amorphous In-Zn mixed oxide with a molar In-to-Zn ratio of 1:2, In atom (bonded to 6 O; 2.59 Å from the defect) at interstitial H (charge -1; as a hydroxyl; nearest metals In at 2.5 Å, In at 2.6 Å, In at 2.8 Å, In at 2.9 Å and In at 3.3 Å) by HSE06 on r2SCAN geometries (remark: such values missed their lab check, which had only other elements; a learned potential made the glass; metals trap two of the electrons, and in HSE06 such forms are almost never as stable as charge +1; includes a lasting rearrangement of the glass; the sign means little, as η is near 1) => ¹¹⁵In C_Q -165 MHz
a-InGaZnO (In:Ga:Zn = 1:4:1), In atom (bonded to 6 O; 3.58 Å from the defect) at an O vacancy (charge 0; the missing O was bonded to 1 In and 2 Ga; nearest metals Ga at 1.3 Å, In at 1.9 Å, Ga at 2.0 Å, Zn at 3.3 Å and Ga at 3.4 Å) by HSE06 on r2SCAN geometries (remark: such values missed their lab check, which had only other elements; a learned potential made the glass) => ¹¹⁵In C_Q 182 MHz